[r2SCAN+U] Zr2Ce2O7 pyrochlore: single-crystal elastic constant C11 = 284 GPa, single-crystal elastic constant C12 = 113 GPa, single-crystal elastic constant C44 = 78.3 GPa
[r2SCAN meta-GGA] Au2GaAl6 (space group Immm): single-crystal elastic constant C44 = 77.3 GPa, single-crystal elastic constant C55 = 38.7 GPa, single-crystal elastic constant C66 = 77.2 GPa
[r2SCAN meta-GGA] La21Mn8Si7C12 (space group Fm-3m): single-crystal elastic constant C11 = 115 GPa, single-crystal elastic constant C12 = 42.2 GPa, single-crystal elastic constant C44 = 43.8 GPa
[r2SCAN meta-GGA] CdAg2O4 (space group I4_1/amd): single-crystal elastic constant C11 = 149 GPa, single-crystal elastic constant C12 = 38.7 GPa, single-crystal elastic constant C13 = 40.5 GPa, single-crystal elastic constant C33 = 76.0 GPa, single-crystal elastic constant C44 = 12.4 GPa, single-crystal elastic constant C66 = 0.3 GPa
[r2SCAN meta-GGA] CuSrP (space group P6_3/mmc): single-crystal elastic constant C11 = 166 GPa, single-crystal elastic constant C12 = 35.7 GPa, single-crystal elastic constant C13 = 36.7 GPa, single-crystal elastic constant C33 = 111 GPa, single-crystal elastic constant C44 = 44.4 GPa
[r2SCAN+rVV10] C9H14ClNO4S2 (space group P-1): single-crystal elastic constant C24 = 5.3 GPa, single-crystal elastic constant C25 = -0.1 GPa, single-crystal elastic constant C26 = 2.4 GPa, single-crystal elastic constant C34 = 1.8 GPa, single-crystal elastic constant C35 = -3.6 GPa, single-crystal elastic constant C36 = -1.8 GPa
[r2SCAN meta-GGA] InCu2LaO4 (space group P-3m1): single-crystal elastic constant C11 = 145 GPa, single-crystal elastic constant C12 = 80.5 GPa, single-crystal elastic constant C13 = 93.8 GPa, single-crystal elastic constant C33 = 252 GPa, single-crystal elastic constant C44 = 10.9 GPa, single-crystal elastic constant C14 = -2.6 GPa
[r2SCAN meta-GGA] Y2CaS3 (space group P-3m1): single-crystal elastic constant C11 = 143 GPa, single-crystal elastic constant C12 = 48.4 GPa, single-crystal elastic constant C13 = 58.0 GPa, single-crystal elastic constant C33 = 135 GPa, single-crystal elastic constant C44 = 68.4 GPa, single-crystal elastic constant C14 = 25.4 GPa